Computed values

We ran AM05 on Y3ScO6 in #146 and found that its volume is 13.6 Å³/atom.
We ran r2SCAN on RuRh3 in #221 and found that its volume is 13.7 Å³/atom.
When InGaAl10N6P6 in #1 is calculated with SevenNet-0 (machine-learned potential), the bulk modulus is 94 GPa.
When a (110) thin film of InSb (about 12 Å thick, with P for the outermost Sb) is calculated with PBEsol, the electron affinity is 4.43 eV.